DFT results

CCSD(T)//ωB97X-D3(BJ) predicts that gaseous Si(vinyl) (name: vinylsilicon) (remark: not checked against measurements) has an IE_v of 7.00 eV, an adiabatic IE of 6.80 eV, a vertical electron affinity EA_v of 1.05 eV, an EA (adiabatic) of 1.11 eV and an anion VDE of 1.12 eV.

ωB97M-V//ωB97X-D3(BJ) predicts that gaseous CrO2(OH) (name: hydroxodioxochromium) (remark: not checked against measurements; unsure, as CCSD(T) disagrees; the double hybrid and the other functionals disagree) has an IE_v of 10.79 eV and an adiabatic IE of 10.44 eV.

PBE0-D3(BJ)//ωB97X-D3(BJ) gives gaseous Ta(SiCl3)Cl4 (name: tetrachloro(trichlorosilyl)tantalum) (remark: not checked against measurements) an IE_v of 9.43 eV, a first adiabatic ionization energy (cation relaxes to a rearranged structure) of 8.27 eV, a vertical electron affinity EA_v of 2.25 eV, an AEA (anion rearranges) of 2.89 eV and a VDE of the anion after isomerisation of 3.44 eV.

B2GP-PLYP-D3(BJ)//ωB97X-D3(BJ) predicts that gaseous Cu(NH2)(acac) (name: (acetylacetonato)(amido)copper) (remark: not checked against measurements) has an IE_v of 8.39 eV.

PBE0-D3(BJ)//ωB97X-D3(BJ) gives gaseous SnF4(py) (name: tetrafluoro(pyridine)tin) (remark: not checked against measurements) an IE_v of 10.92 eV, an adiabatic ionization energy (cation is a weakly bound complex of fragments) of 10.00 eV, a vertical electron affinity EA_v of 0.84 eV, an EA (adiabatic) of 1.43 eV and an anion VDE of 2.93 eV.

r2SCAN-D4//ωB97X-D3(BJ) gives gaseous Si(OH)2(OEt)2 (name: diethoxydihydroxysilane) (remark: not checked against measurements) an IE_v of 9.51 eV and an adiabatic IE of 9.04 eV.

PBE0-D3(BJ)//ωB97X-D3(BJ) predicts that gaseous SnH3 (name: tin trihydride) (remark: not checked against measurements) has an IE_v of 8.40 eV, an adiabatic IE of 7.63 eV, a vertical electron affinity EA_v of 1.26 eV, an EA (adiabatic) of 1.83 eV and an anion VDE of 2.25 eV.

PBE0-D3(BJ)//ωB97X-D3(BJ) gives gaseous Hf(CH2tBu)Cl3 (name: trichloro(neopentyl)hafnium) (remark: not checked against measurements) an IE_v of 9.50 eV, a first adiabatic ionization energy (cation relaxes to a rearranged structure) of 8.64 eV, a vertical electron affinity EA_v of 0.28 eV, an EA (adiabatic) of 0.77 eV and an anion VDE of 1.79 eV.

ωB97M-V//ωB97X-D3(BJ) predicts that gaseous Mo(O)HCl (name: chlorohydridooxomolybdenum) (remark: not checked against measurements) has an IE_v of 9.71 eV, a first adiabatic ionization energy (cation relaxes to a rearranged structure) of 8.47 eV, a vertical electron affinity EA_v of 1.70 eV, an EA (adiabatic) of 1.79 eV and an anion VDE of 1.85 eV.

r2SCAN-D4//ωB97X-D3(BJ) predicts that gaseous WOCl4 (name: tetrachlorooxotungsten) (remark: not checked against measurements) has an IE_v of 10.51 eV, an adiabatic IE of 10.21 eV, a vertical electron affinity EA_v of 3.14 eV, an EA (adiabatic) of 3.36 eV and an anion VDE of 3.54 eV.

B2GP-PLYP-D3(BJ)//ωB97X-D3(BJ) gives gaseous CoBr (name: cobalt monobromide) (remark: not checked against measurements; spin-contaminated; an electronic state is unsure; not a one-electron transition, so may not be a spectrum's first strong band) an IE_v of 8.11 eV.

ωB97M-V//ωB97X-D3(BJ) predicts that gaseous P(OMe)2 (name: dimethoxophosphorus) (remark: not checked against measurements) has an IE_v of 7.45 eV, an adiabatic IE of 6.36 eV, a vertical electron affinity EA_v of 0.26 eV, an EA (adiabatic) of 0.58 eV and an anion VDE of 0.82 eV.

r2SCAN-D4//ωB97X-D3(BJ) predicts that gaseous Mg(allyl) (name: (allyl)magnesium) (remark: not checked against measurements) has an IE_v of 6.92 eV, an adiabatic IE of 6.78 eV, a vertical electron affinity EA_v of 0.74 eV, an EA (adiabatic) of 0.83 eV and an anion VDE of 1.44 eV.

r2SCAN-D4//ωB97X-D3(BJ) predicts that gaseous EtCOMe (name: 2-butanone) (remark: this method's mean absolute error is over its lab check's limit) has an IE_v of 9.27 eV.

PBE0-D3(BJ)//ωB97X-D3(BJ) predicts that gaseous Co(CO)(NO) (name: carbonyl(nitrosyl)cobalt) (remark: not a one-electron transition, so may not be a spectrum's first strong band) has an IE_v of 7.66 eV.

B2GP-PLYP-D3(BJ)//ωB97X-D3(BJ) gives gaseous BMe(OiPr) (name: isopropoxo(methyl)boron) (remark: not checked against measurements) an IE_v of 7.12 eV, an adiabatic IE of 5.37 eV, an EA (adiabatic) of 0.06 eV and an anion VDE of 0.34 eV.

ωB97M-V//ωB97X-D3(BJ) gives gaseous AlMe3(OMe2) (name: (dimethyl ether)trimethylaluminium) (remark: not checked against measurements) an IE_v of 8.93 eV, an adiabatic IE of 7.84 eV and an AEA to a weakly bound anionic complex of fragments of 0.58 eV.

ωB97M-V//ωB97X-D3(BJ) predicts that gaseous SeH(CF3) (name: hydrido(trifluoromethyl)selenium) has an IE_v of 10.19 eV.

PBE0-D3(BJ)//ωB97X-D3(BJ) gives gaseous MoCp(allyl) (name: (allyl)(cyclopentadienyl)molybdenum) (remark: not checked against measurements; a ground state's spin is unsure) an IE_v of 6.51 eV, an adiabatic IE of 5.94 eV, a vertical electron affinity EA_v of 0.44 eV, an EA (adiabatic) of 0.73 eV and an anion VDE of 0.85 eV.

PBE0-D3(BJ)//ωB97X-D3(BJ) gives gaseous CaF (name: calcium monofluoride) (remark: not checked against measurements) an IE_v of 5.92 eV, an adiabatic IE of 5.84 eV, a vertical electron affinity EA_v of 0.92 eV, an EA (adiabatic) of 0.93 eV and an anion VDE of 0.97 eV.

B2GP-PLYP-D3(BJ)//ωB97X-D3(BJ) predicts that gaseous Ga(OAc)3 (name: tris(acetato)gallium) (remark: not checked against measurements) has an IE_v of 10.57 eV, a first adiabatic ionization energy (cation relaxes to a rearranged structure) of 9.60 eV, an AEA (anion rearranges) of 0.48 eV and a VDE of the anion after isomerisation of 3.21 eV.

CCSD(T)//ωB97X-D3(BJ) gives gaseous SiF(NH3) (name: amminefluorosilicon) (remark: not checked against measurements) an IE_v of 6.06 eV, an adiabatic IE of 5.92 eV, an AEA to a weakly bound anionic complex of fragments of 0.33 eV and a vertical detachment energy (VDE) of the anion as a loosely bound fragment complex of 1.18 eV.

PBE0-D3(BJ)//ωB97X-D3(BJ) predicts that gaseous Rh(PF3)2 (name: bis(trifluorophosphine)rhodium) (remark: not checked against measurements) has an IE_v of 8.19 eV, an adiabatic IE of 7.52 eV, a vertical electron affinity EA_v of 1.62 eV, an EA (adiabatic) of 2.43 eV and an anion VDE of 3.19 eV.

PBE0-D3(BJ)//ωB97X-D3(BJ) predicts that gaseous MoOS2 (name: oxodisulfidomolybdenum) (remark: not checked against measurements) has an IE_v of 9.25 eV, a first adiabatic ionization energy (cation relaxes to a rearranged structure) of 8.23 eV, a vertical electron affinity EA_v of 3.20 eV, an EA (adiabatic) of 3.53 eV and an anion VDE of 3.95 eV.